Calculated properties

Pb2Si3Ge5 [R3m], on the lattice of Sn2Si3Ge5; GGA-PBEsol; density of states within about 0.2 eV of the Fermi level 0.158 states/eV per atom
Cu3Ag2Pt [P-6m2]; LDA (VWN); density of states within about 0.2 eV of the Fermi level 0.331 states/eV per atom
TiMo2CN2 [P3m1]; r2SCAN+rVV10 (remark: doubtful: the cells may be in different spin or electronic states, so their differences needn't come from the stated change); density of states within about 0.2 eV of the Fermi level 0.238 states/eV per atom
In4CuP4Se [R3m]; r²SCAN; density of states within about 0.2 eV of the Fermi level 0.325 states/eV per atom
InTa4GeN2 [P-6m2]; r²SCAN; density of states within about 0.2 eV of the Fermi level 0.401 states/eV per atom
cobalt monoboride (CoB) [Pnma], +4.5% shear strain between [001] and [010]; rVV10; density of states within about 0.2 eV of the Fermi level 0.275 states/eV per atom; energy relative to the unstrained cell 10.07 meV/atom; shear stress 9.122 GPa
Au2Ni3Y [P6/mmm], on the lattice of YNi3Cu2; LDA; density of states within about 0.2 eV of the Fermi level 0.917 states/eV per atom; largest spin moment on one atom 0.000 μB
LaYPtPd [F-43m]; SCAN; density of states within about 0.2 eV of the Fermi level 0.573 states/eV per atom; mean Fermi velocity 6.553 10⁵ m/s
Ni2ZnSb [Fm-3m]; r²SCAN; density of states within about 0.2 eV of the Fermi level 0.340 states/eV per atom; mean Fermi velocity 7.294 10⁵ m/s
MnP-type palladium monosilicide [Pnma], -2.4% uniaxial strain along [001]; MS0; density of states within about 0.2 eV of the Fermi level 0.240 states/eV per atom; energy relative to the unstrained cell 3.141 meV/atom; uniaxial stress, positive in tension -3.021 GPa
BiInHgSe [R3m]; LDA; density of states within about 0.2 eV of the Fermi level 0.114 states/eV per atom
CuPt2Ni [Pmmm]; rev-vdW-DF2+SOC; density of states within about 0.2 eV of the Fermi level 1.217 states/eV per atom; largest spin moment on one atom 0.666 μB; largest orbital moment on one atom, in size 0.082 μB
CuSc2Mg2 [I4/mmm], -1% uniaxial strain along [100]; GGA-PBEsol; density of states within about 0.2 eV of the Fermi level 0.896 states/eV per atom
antiperovskite Mn3PtN [Pm-3m]; HSE (remark: not the ground state); density of states within about 0.2 eV of the Fermi level 0.497 states/eV per atom; spin polarisation near the Fermi level -74.41 %; largest spin moment on one atom 3.761 μB
AlCu2Ba [R-3m]; AM05; density of states within about 0.2 eV of the Fermi level 0.551 states/eV per atom; mean Fermi velocity 5.393 10⁵ m/s
Al2Os2LaB [P4/mmm]; vdW-DF; density of states within about 0.2 eV of the Fermi level 0.350 states/eV per atom